Computed values

- (31-42) twin interface in MoP (WC type): DFT (r2SCAN) (remark: not checked against measurements) work of separation, W_sep 2.82 J/m²
- N on O's site in amorphous In-Ga-Zn oxide (In:Ga:Zn = 10:1:1), at an O site originally bonded to Ga at 1.87 Å, In at 2.19 Å, In at 2.31 Å: hybrid DFT (HSE06) (remark: a learned potential made the glass; not checked against measurements, and a related check on crystals missed; the RPA puts such levels lower in energy; one site in one model) Ec − ε(+/-) 0.37 eV
- the gas-phase dissociation PH(SiH3) → P(SiH3) + H: B2GP-PLYP-D3(BJ)//ωB97X-D3(BJ) (remark: not checked against measurements) ΔE_diss(0 K) 3.17 eV
- GeO2 (amorphous), reaction Ge-O + HF → Ge-F + H-O of one molecule with one Ge-O bond, at one 1.77 Å bond picked for a low product, with the attacked Ge bonded to 4 O, and the leaving O to 2 Ge at an angle of 114° to the bond, before the molecule comes: r2SCAN+rVV10 (remark: a learned potential made the glass) net charge on the attacked Ge by Bader partitioning 2.50 e, Bader charge on the leaving O atom -1.21 e
- B-tantala (C2/c), Er_{Ta} defect: hybrid DFT (HSE06) Er–O nearest-neighbour bond length for charge 0 2.08 angstrom, displacement of Er from the lattice site in charge state 0 0.34 angstrom, Er–O nearest-neighbour bond length for charge -2 2.09 angstrom, displacement of Er from the lattice site in charge state -2 0.09 angstrom
- gaseous Ru(CO)3(NCMe)⁺, doublet, cation of: (acetonitrile)tricarbonylruthenium: ωB97X-D3(BJ) highest Hirshfeld spin density on any one CO ligand 0.01, Hirshfeld spin population on the acetonitrile ligand 0.01
- fcc Al(111) / one sheet of graphene / fcc Al(111) junction, listed from the bottom up, matched at 3:4:3 surface cells, strained by up to 0.2%, each crystal's close-packed rows turned from the last one's by 30° then 30°, the two leads twinned, taking the sheet's zigzag rows: r2SCAN+rVV10 (remark: an idealized interface) interlayer spacing (between the lower Al and the graphene) 3.69 Å, shortest Al-C distance (between the lower Al and the graphene) 3.70 Å
- amorphous Al2O3 surface bearing 7.2 OH groups per nm², reaction [C6H13S]* + Mo(CO)6 → [C6H13S]Mo(CO)5* + CO at a full inhibitor layer of hexanethiol (bound by HexSH + OH* → C6H13S* + H2O; 4.5 per nm²), less one molecule per cell,, surface cell area 1.11 nm², p = 10 Pa: transition-state theory on rev-vdW-DF2//r2SCAN+rVV10 (remark: not checked against measurements; one patch of a glass that a learned potential made; the slab has a lower form; with estimated vibrations) kB T² d ln k/dT for the reaction from the adsorbed state at 250 °C 2.57 eV, decadic logarithm of the rate coefficient in s⁻¹ for reaction out of the adsorbed state at 250 °C -12.5, base-10 logarithm of the reverse rate coefficient in s⁻¹ at 250 °C 4.0, log10 of the reactive sticking probability at 250 °C -25.6
- SiC adsorbed on Si-terminated NiSi2(111): RPBE//rev-vdW-DF2 (remark: the same calculation in rev-vdW-DF2 missed its lab check) formation energy taking CH4(g), SiH4(g) and H2(g) as reference states 3.34 eV
- aluminum arsenide, Zn_{Al} defect, defects of charge -1 at 1 × 10²⁰ cm⁻³, no scattering by free electrons or holes: PBEsol (partly with r2SCAN force constants) + T-matrix and Boltzmann transport (remark: the same calculation in r2SCAN missed its lab check on dopants that give free carriers; the defect's scattering is probably a little low) average phonon-defect scattering rate at 0.5 THz 0.0076 ns⁻¹, average phonon-defect scattering rate at 1 THz 0.19 ns⁻¹, average phonon-defect scattering rate at 1.5 THz 2.7 ns⁻¹, average phonon-defect scattering rate at 2 THz 54 ns⁻¹, average phonon-defect scattering rate at 3 THz 33 ns⁻¹, average phonon-defect scattering rate at 4 THz 31 ns⁻¹
- splitting of surface-bound Si2Cl6 into 2 surface-bound SiCl3 fragments on silicon-terminated CoSi2(111): optB88-vdW//rev-vdW-DF2 (remark: the same calculation in rev-vdW-DF2 missed its lab check; only an estimate, as no saddle converged) activation energy from the adsorbed reactant 1.61 eV, saddle-point energy with respect to the gaseous reactant 0.96 eV
- monoclinic HfO2 (P21/c), Fe on Hf's site, charge +1, spin 5/2, about C1 symmetry, nucleus: Hf with 7 O at 2.04 to 2.25 Å, 3.13 Å from the atom with the most spin: hybrid DFT (HSE06) (remark: hardly checked against measurements for such a metal; the isotropic part lacks core polarization) ¹⁷⁷Hf A-tensor eigenvalue of smallest magnitude 2.90 MHz, ¹⁷⁷Hf principal hyperfine coupling constant (middle by magnitude) 3.36 MHz, principal component of A(¹⁷⁷Hf) with the largest absolute value 4.33 MHz